Task: estimate the r2SCAN result for the 121Sb Mössbauer spectrum of tetragonal Ag₂O₄Sb (P4₁22, tetragonal).
Answer: isomer shift against InSb (Sb) 7.12 mm/s, quadrupole coupling (Sb) 2.07 mm/s, field gradient Vzz (Sb) -4.71 ×10²¹ V/m² and field gradient's asymmetry (Sb) 0.76

Q: What does r2SCAN give for the 121Sb Mössbauer spectrum of rhombohedral BaNi₄Sb₂ (R3̄m, rhombohedral)?
A: The isomer shift against InSb (Sb) is 1.84 mm/s, the quadrupole coupling (Sb) is 4.20 mm/s, the field gradient Vzz (Sb) is -9.58 ×10²¹ V/m² and the field gradient's asymmetry (Sb) is 0.00.

Q: What does r2SCAN+rVV10 give for the 121Sb Mössbauer spectrum of tetragonal Cl₁₂Cs₄FeSb (P4/mmm, tetragonal)?
A: The isomer shift against InSb (Sb) is 4.50 mm/s, the quadrupole coupling (Sb) is 0.30 mm/s, the field gradient Vzz (Sb) is -0.68 ×10²¹ V/m² and the field gradient's asymmetry (Sb) is 0.00.

Q: What does r2SCAN give for the 121Sb Mössbauer spectrum of BaPd2SnSb (P4/nmm)?
A: The isomer shift against InSb (Sb) is 0.93 mm/s, the quadrupole coupling (Sb) is -2.69 mm/s, the field gradient Vzz (Sb) is 6.13 ×10²¹ V/m² and the field gradient's asymmetry (Sb) is 0.00.

Q: What does r2SCAN+rVV10 give for the 121Sb Mössbauer spectrum of TlCoSbCl6 (P312)?
A: The isomer shift against InSb (Sb) is -10.72 mm/s, the quadrupole coupling (Sb) is -0.67 mm/s, the field gradient Vzz (Sb) is 1.53 ×10²¹ V/m² and the field gradient's asymmetry (Sb) is 0.00.

Task: estimate the r2SCAN+rVV10 result for the 121Sb Mössbauer spectrum of orthorhombic CLa₃Sb (Cmcm, orthorhombic).
Answer: isomer shift against InSb (Sb) 1.32 mm/s, quadrupole coupling (Sb) 2.58 mm/s, field gradient Vzz (Sb) 5.89 ×10²¹ V/m² and field gradient's asymmetry (Sb) 0.97

Q: What does r2SCAN+rVV10 give for the 121Sb Mössbauer spectrum of Sr3CaSb2 (Immm)?
A: The isomer shift against InSb (Sb) is 1.50 mm/s, the quadrupole coupling (Sb) is -1.55 mm/s, the field gradient Vzz (Sb) is 3.53 ×10²¹ V/m² and the field gradient's asymmetry (Sb) is 0.53.

Task: estimate the r2SCAN result for the 121Sb Mössbauer spectrum of tetragonal Cu₂LaSbSn (P4/nmm, tetragonal).
Answer: isomer shift against InSb (Sb) 2.15 mm/s, quadrupole coupling (Sb) -1.74 mm/s, field gradient Vzz (Sb) 3.96 ×10²¹ V/m² and field gradient's asymmetry (Sb) 0.00